We ran r²SCAN-L on Ca3SSe2 [Immm] (remark: doubtful) and found that its conduction-band effective mass is 0.43 m₀.
When triclinic Mg4Hg2Te3S3 [No. 1] is calculated with PBEsol+D3, the conduction-band effective mass is 0.16 m₀.
When trigonal RbKPtF6 [No. 149] is calculated with r2SCAN (remark: doubtful), the conduction-band effective mass is 6.69 m₀.
We ran r²SCAN+D4 on monoclinic KRbCaZn2Se4 [No. 8] and found that its conduction-band effective mass is 0.25 m₀.
We ran TASK on tetragonal Ba3SrBr4I4 [No. 107] and found that its conduction-band effective mass is 0.52 m₀.
We ran r2SCAN on MgY2O4 [Cmcm] and found that its conduction-band effective mass is 0.94 m₀.
When trigonal Mg3Cd2ZnS6 [No. 156] is calculated with LMBJ, the conduction-band effective mass is 0.36 m₀.
We ran TASK on monoclinic ScAgSe2 [No. 10] and found that its conduction-band effective mass is 0.80 m₀.
We ran rMGGAC on trigonal SrCa2P2 [No. 164] (remark: doubtful: the run may have ended in a false, metastable or unconverged electronic or spin state) and found that its conduction-band effective mass is 0.74 m₀.
When rhombohedral ordered AlTe0.5Se0.5 [No. 160] is calculated with r²SCAN+D3(BJ), the conduction-band effective mass is 0.44 m₀.
When trigonal HfZr3SSe7 [No. 156] is calculated with r²SCAN+rVV10, the conduction-band effective mass is 0.54 m₀.
We ran rVV10 on monoclinic HfPt2S6 [No. 12] (remark: doubtful) and found that its conduction-band effective mass is 0.76 m₀.
When rhombohedral CsLuSeTe [No. 160] is calculated with MVS, the conduction-band effective mass is 0.46 m₀.
When monoclinic CaPb2TeO6 [No. 12] is calculated with PBEsol, the conduction-band effective mass is 0.39 m₀.
We ran r2SCAN on langasite-type Ca3Al3Si2TaO14 (remark: doubtful) and found that its conduction-band effective mass is 2.23 m₀.
When MgSc2HfO6 [R3] is calculated with r2SCAN (remark: doubtful), the conduction-band effective mass is 2.32 m₀.